DFT results

compound  space group  case  theory  remark  result
HfPtSe₄  C2/m, #12  ε_biax = +1% in the (100) plane  rev-vdW-DF2  -  energy relative to the unstrained cell 1.427 meV/atom; mean in-plane stress, positive in tension 1.017 GPa
BaCaTi2O6  Imm2  -3% uniaxial strain along [100]  SevenNet-0 (machine-learned potential)  -  energy relative to the unstrained cell 7.143 meV/atom; uniaxial stress, positive in tension -6.148 GPa
TlTaO₄  Cmc2₁, #36  ε_biax = +0.8% in the (001) plane  GGA-PBE  -  energy relative to the unstrained cell 1.286 meV/atom; mean in-plane stress, positive in tension 1.982 GPa
ordered Sn₀.₂₅Ge₀.₆₂₅Si₀.₁₂₅  Pm, #6  under uniaxial strain of +4.5% in the [100] direction  GFN1-xTB (tight binding)  -  energy relative to the unstrained cell 10.71 meV/atom; uniaxial stress, positive in tension 3.110 GPa
ordered AgTa₀.₅Nb₀.₅O₃  R3, #146  ε_biax = +1% in the (112̄0) plane  PET-OMAD-S+D3(BJ) (machine-learned potential)  -  energy relative to the unstrained cell 1.544 meV/atom; mean in-plane stress, positive in tension 2.199 GPa
Fe₄Co₃Ni  Cmmm, #65  under uniaxial strain of +1.5% in the [010] direction  MEAM (force field)  -  energy relative to the unstrained cell 0.428 meV/atom; uniaxial stress, positive in tension 0.767 GPa
TaWMo₂P₄  Pmm2, #25  ε_biax = +0.8% in the (001) plane  PET-OMat-S (machine-learned potential)  -  energy relative to the unstrained cell 2.560 meV/atom; mean in-plane stress, positive in tension 3.395 GPa
barium zinc oxysulfide  Cmcm, #63  under uniaxial strain of -3% in the [100] direction  r²SCAN  -  energy relative to the unstrained cell 5.999 meV/atom; uniaxial stress, positive in tension -3.287 GPa
Zr₂SnPtS₈  C2/m, #12  ε_biax = -1.2% in the (100) plane  GFN1-xTB (tight binding)  -  energy relative to the unstrained cell 1.112 meV/atom; mean in-plane stress, positive in tension -0.714 GPa
AlN  F-43m  -1% uniaxial strain along [001]  GGA-PBE  -  energy relative to the unstrained cell 0.604 meV/atom; uniaxial stress, positive in tension -1.729 GPa
cubic spinel zinc indate  -  under uniaxial strain of +1% in the [110] direction  GGA-PBEsol  -  energy relative to the unstrained cell 0.569 meV/atom; uniaxial stress, positive in tension 1.629 GPa
ordered W₀.₅Mo₀.₅  Cmmm, #65  ε_biax = +1.5% in the (010) plane  EAM (force field)  -  energy relative to the unstrained cell 10.88 meV/atom; mean in-plane stress, positive in tension 7.119 GPa
CsK₂  P6₃/mmc, #194  -3% biaxial strain parallel to (0001), zero out-of-plane strain  DFT-LDA  doubtful  energy relative to the unstrained cell 6.347 meV/atom
Zn₃Ga₂O₆  R3m, #160  ε_biax = +1% in the (0001) plane  MACE-MPA-0 (machine-learned potential)  -  energy relative to the unstrained cell 1.971 meV/atom; mean in-plane stress, positive in tension 2.672 GPa
LAO  Imma, #74  ε_biax = +2.4% in the (001) plane  r²SCAN+D4  -  energy relative to the unstrained cell 15.93 meV/atom; mean in-plane stress, positive in tension 10.02 GPa
rubidium bromide  Pm3̄m, #221  ε_biax = +1% in the (001) plane  PET-OMat-S+D3(BJ) (machine-learned potential)  -  energy relative to the unstrained cell 0.864 meV/atom; mean in-plane stress, positive in tension 0.390 GPa
MnNi₃  Pm3̄m, #221  ε_biax = +0.8% in the (110) plane  MEAM (force field)  -  energy relative to the unstrained cell 1.348 meV/atom; mean in-plane stress, positive in tension 2.374 GPa
ordered Y₃Sc₀.₅In₀.₅N₄  C2/m, #12  +2.4% strain along [001], no Poisson relaxation  PET-MAD-S 1.6 (machine-learned potential)  -  energy relative to the unstrained cell 7.493 meV/atom; uniaxial stress, positive in tension 6.967 GPa
MnCoF₄  Cmmm, #65  under uniaxial strain of +0.8% in the [100] direction  LDA+U  doubtful: it includes the strain energy of another functional's geometry  energy relative to the unstrained cell 0.664 meV/atom
tungsten trisulfide  Pm3̄m, #221  ε_biax = +1.2% in the (111) plane  rev-vdW-DF2  -  energy relative to the unstrained cell 2.640 meV/atom; mean in-plane stress, positive in tension 1.369 GPa
CdZn₆Se₃Te₄  R3m, #160  ε_biax = +3% in the (0001) plane  r²SCAN  -  energy relative to the unstrained cell 14.47 meV/atom; mean in-plane stress, positive in tension 2.809 GPa
YLuO₃  R32, #155  ε_biax = +1% in the (112̄0) plane  GGA-PBE  -  energy relative to the unstrained cell 1.775 meV/atom; mean in-plane stress, positive in tension 2.163 GPa
Ta₂NbN₃  Imm2, #44  under uniaxial strain of +2.4% in the [001] direction  PET-OMat-S (machine-learned potential)  -  energy relative to the unstrained cell 10.88 meV/atom; uniaxial stress, positive in tension 12.79 GPa
Y3CdAlS7  P63  +1.5% biaxial strain in the (0001) plane  GGA-PBEsol  -  energy relative to the unstrained cell 2.435 meV/atom; mean in-plane stress, positive in tension 1.334 GPa